First-principles data

Compound & Space group & System & Method & Lattice constant a [Å] & Lattice constant b [Å] & Lattice constant c [Å] & Density [g/cm³] & Mean distance to the nearest neighbour [Å] & Shortest distance from N to its first shell of neighbours [Å] \\
\hline
In5AlN6 & Cm & at 10 GPa & GGA-PBEsol & 12.49 & 3.383 & 8.056 & 6.915 & 2.024 & 1.862 \\